At the PET-OMAD-S (machine-learned potential) level, a neutral Ag-on-Al antisite (AgAl) (site 4 of 4) in AgGa2Al5 in C2/m, No. 12 (32-atom simulation cell, with respect to the elemental phases) shows a formation energy of -0.2 eV.
According to HSE06, a neutral Cs vacancy defect (VCs) (11-fold site) in Cs3CdBr5 in I4/mcm, No. 140 (36-atom simulation cell, with respect to the elemental phases) (remark: doubtful: it includes the strain energy of another functional's geometry) has a formation energy of 5.1 eV.
According to SCAN+rVV10, a neutral Ir vacancy defect (VIr) in Ti2IrGe2 in P4/mnc, No. 128 (40-atom simulation cell, with respect to the elemental phases) (remark: doubtful: it includes the strain energy of another functional's geometry) has a formation energy of 2.4 eV.
At the PET-OMat-S (machine-learned potential) level, a neutral native Al interstitial (Al_i) in YbAl2Ge2 in P-3m1, No. 164 (30-atom simulation cell, with respect to the elemental phases) (remark: doubtful: it relaxed to a cell whose proportions differ from the given one's by over 8%) shows a formation energy of 1.3 eV.